DFT results

compound & space group & method & result \\
\hline
AgPbCl3 & Cm & r2SCAN+rVV10 & nearest-neighbour bond length d(Ag–Cl) 2.71 Å; nearest-neighbour bond length d(Pb–Cl) 2.80 Å \\
monoclinic C$_{12}$H$_{15}$N$_{3}$O$_{7}$S & P2$_{1}$ & r2SCAN+rVV10 & nearest-neighbour bond length d(H–O) 0.97 Å; nearest-neighbour bond length d(H–N) 1.01 Å; nearest-neighbour bond length d(C–H) 1.08 Å; nearest-neighbour bond length d(C–O) 1.24 Å; nearest-neighbour bond length d(C–N) 1.34 Å; smallest carbon–carbon separation d$_{min}$ 1.38 Å \\
Pa3Sb4 & I-43d & r2SCAN+rVV10 & nearest-neighbour bond length d(Pa–Sb) 3.13 Å \\
cubic Fr$_{2}$CuInCl$_{6}$ & Fm$\bar{3}$m & r2SCAN+rVV10 & nearest-neighbour bond length d(Cu–Cl) 2.54 Å; nearest-neighbour bond length d(In–Cl) 2.57 Å; nearest-neighbour bond length d(Fr–Cl) 3.61 Å \\
Ca3Ga2Al9 & Immm & r²SCAN & nearest-neighbour bond length d(Ga–Al) 2.62 Å; smallest aluminum–aluminum separation d$_{min}$ 2.63 Å; nearest-neighbour bond length d(Ca–Ga) 3.10 Å; nearest-neighbour bond length d(Ca–Al) 3.23 Å \\
hexagonal Ta$_{4}$GeC$_{2}$Sb & P$\bar{6}$m2 & r²SCAN & nearest-neighbour bond length d(Ta–C) 2.20 Å; nearest-neighbour bond length d(Ta–Ge) 2.70 Å; nearest-neighbour bond length d(Ta–Sb) 2.88 Å \\
monoclinic Sr$_{2}$FeNpO$_{6}$ & P2$_{1}$/c & r2SCAN+U & nearest-neighbour bond length d(Fe–O) 2.04 Å; nearest-neighbour bond length d(Np–O) 2.05 Å; nearest-neighbour bond length d(Sr–O) 2.53 Å \\
cubic Sc$_{3}$Zn$_{3}$O & Fd$\bar{3}$m & r²SCAN & nearest-neighbour bond length d(Sc–O) 2.24 Å; smallest zinc–zinc separation d$_{min}$ 2.57 Å \\